Calculated properties

Task: estimate the r²SCAN+rVV10 with HSE06 band edges result for a Bi dopant on a Se site in GeAsSe (#52) (using elemental reference phases for the atomic chemical potentials) (remark: not converged with the cell's size; not checked against measurements).
Answer: formation energy with Fermi level in mid gap 1.57 eV and most stable charge with Fermi level in mid gap 0.00 e

Q: What does HSE06 give for a Sc dopant on a Ge site in cristobalite-like germanium(IV) selenide (#122) (using elemental reference phases for the atomic chemical potentials) (remark: a hybrid suits this metal reservoir poorly; not checked against measurements)?
A: The formation energy with Fermi level in mid gap is -2.65 eV, the most stable charge with Fermi level in mid gap is -1 e, the formation energy with Fermi level at valence band top (charge +1) is -2.48 eV and the formation energy with Fermi level at valence band top (charge -1) is -1.43 eV.